Simulation summary

With r2SCAN, we obtain for tetragonal lithium neptunium oxide Li₄NpO₅ (I4/m, no. 87) a theoretical density of 5.86 g/cm3, a formation energy with respect to competing phases of -32 meV per atom and an atomisation energy per atom of 5.11 eV per atom.

Calculations on rhombohedral rubidium gold arsenide Rb₃Au₃As₂ (R3̄m, no. 166) with PBE yield a theoretical density of 6.49 g/cm3, a formation energy with respect to competing phases of -105 meV per atom and an atomisation energy per atom of 2.67 eV per atom.

Calculations on tetragonal Ta₅Zn₁₈ intermetallic (I4mm, no. 107) with r2SCAN yield a theoretical density of 10.05 g/cm3, a formation energy with respect to competing phases of 53 meV per atom, an atomisation energy per atom of 2.93 eV per atom and a DOS at E_F of 0.32 per eV per atom.

With r2SCAN, we obtain for dolomite-type MgCd(CO3)2 (R-3) a theoretical density of 4.14 g/cm3, a formation energy with respect to competing phases of -6 meV per atom and an atomisation energy per atom of 5.37 eV per atom.

Calculations on Ni3Mo2O8(SeO3) (P-1) with r2SCAN+U yield a theoretical density of 5.16 g/cm3 and a formation energy with respect to competing phases of -2 meV per atom.

Calculations on rutile MnO₂ with r2SCAN+rVV10 yield a theoretical density of 5.29 g/cm3 and an atomisation energy per atom of 5.13 eV per atom. In experiments on MnO2 (P42/mnm), the density is 5 g/cm³ (pyrolusite) and the cohesive energy is 4.4716 eV per atom (tetragonal, 0 K).

Calculations on monoclinic Ag(IO₃)₂ (P2₁, no. 4) with r2SCAN+rVV10 yield a theoretical density of 5.75 g/cm3 and an atomisation energy per atom of 2.87 eV per atom.

Calculations on AlHTe (R-3) with r2SCAN yield a theoretical density of 3.39 g/cm3 and an atomisation energy per atom of 3.02 eV per atom.

Calculations on BaV(PO4)2 (C2/m) with r2SCAN+U yield a theoretical density of 3.86 g/cm3 and a formation energy with respect to competing phases of -43 meV per atom.

With PBE, we obtain for trigonal Nd₂O₂Te (P3̄m1, no. 164) a theoretical density of 6.91 g/cm3 and a formation energy with respect to competing phases of 75 meV per atom.

With r2SCAN, we obtain for batisite (Na₂BaTi₂Si₄O₁₄) (Ima2, no. 46) a theoretical density of 3.48 g/cm3, a formation energy with respect to competing phases of 15 meV per atom and an atomisation energy per atom of 6.18 eV per atom. In experiments on it, the density is 3.432 g/cm³ (batisite).

With r2SCAN+rVV10, we obtain for monoclinic silver iron chloride AgFeCl₅ (P2₁/m, no. 11) a theoretical density of 2.94 g/cm3, a formation energy with respect to competing phases of 47 meV per atom and an atomisation energy per atom of 2.95 eV per atom.

Calculations on triclinic Co(NH₃)(NH₂)Cl (P1, no. 1) with r2SCAN+rVV10 yield a theoretical density of 2.39 g/cm3, a formation energy with respect to competing phases of 51 meV per atom and an atomisation energy per atom of 3.54 eV per atom.

Calculations on tetragonal dysprosium scandium sulfide Dy₂ScS₃ (I4/mmm, no. 139) with r2SCAN yield a theoretical density of 6.48 g/cm3, a formation energy with respect to competing phases of 29 meV per atom and a DOS at E_F of 0.47 per eV per atom.

With r2SCAN, we obtain for trigonal bismuth osmium technetium oxide BiOsTcO₆ (P3̄1c, no. 163) a theoretical density of 8.38 g/cm3, a formation energy with respect to competing phases of 34 meV per atom and an atomisation energy per atom of 5.09 eV per atom.

Calculations on hexagonal OsIr intermetallic (P6̄m2, no. 187) (no spin) with r2SCAN yield a theoretical density of 22.51 g/cm3, an atomisation energy per atom of 7.59 eV per atom and a DOS at E_F of 0.69 per eV per atom.

With r2SCAN, we obtain for monoclinic calcium titanium oxide Ca₂Ti₃O₈ (C2/m, no. 12) a theoretical density of 3.65 g/cm3, a formation energy with respect to competing phases of 9 meV per atom and an atomisation energy per atom of 6.56 eV per atom.

With PBE, we obtain for rhombohedral Ti₃Pt₄ intermetallic (R3̄, no. 148) a theoretical density of 13.71 g/cm3, a formation energy with respect to competing phases of 56 meV per atom, an atomisation energy per atom of 6.31 eV per atom and a DOS at E_F of 0.82 per eV per atom.

With r2SCAN, we obtain for tetragonal SrZnBi₂ intermetallic (I4/mmm, no. 139) a theoretical density of 7.90 g/cm3, a formation energy with respect to competing phases of 13 meV per atom, an atomisation energy per atom of 2.49 eV per atom and a DOS at E_F of 0.16 per eV per atom.

Calculations on tetragonal VSbO₄ (I4₁md, no. 109) with PBE+U yield a theoretical density of 5.73 g/cm3. Experiment gives VSbO4 (P42/mnm) a density of 5980 kg/m³, or 5.98 g/cm³.

With r2SCAN+rVV10, we obtain for monoclinic RbSc₂SbS₅ (C2/m, no. 12) a theoretical density of 3.37 g/cm3, a formation energy with respect to competing phases of 33 meV per atom and an atomisation energy per atom of 4.65 eV per atom.

Calculations on rhombohedral barium nickel cobalt oxide BaNiCoO₄ (R3̄, no. 148) with r2SCAN+U yield a theoretical density of 5.07 g/cm3 and a formation energy with respect to competing phases of 115 meV per atom.

Calculations on triclinic NaLi₅(CO₃)₃ (P1, no. 1) with HSE06 yield a theoretical density of 2.23 g/cm3 and a formation energy with respect to competing phases of 22 meV per atom.

Calculations on monoclinic nickel palladium phosphide NiPdP₄ (P2₁/c, no. 14) with r2SCAN yield a theoretical density of 5.04 g/cm3, a formation energy with respect to competing phases of 74 meV per atom and an atomisation energy per atom of 4.11 eV per atom.